SCAN gives Mg2InN (space group R-3m, rhombohedral) (remark: doubtful) a D(E) averaged from about 0.4 eV below to about 0.4 eV above EF of 0.213 states/eV per atom.